When Sc4CoGa intermetallic (C2/c) is calculated with r²SCAN, the occupation n_3d per Sc atom is 1.8, the mean energy of the filled scandium 3d states measured from the Fermi level is -1.38 eV, the occupation n_3d per Co atom is 7.9, the mean energy of the filled cobalt 3d states measured from the Fermi level is -1.92 eV, the occupation n_4s per Ga atom is 1.3 and the mean energy of the filled gallium 4s states measured from the Fermi level is -6.29 eV.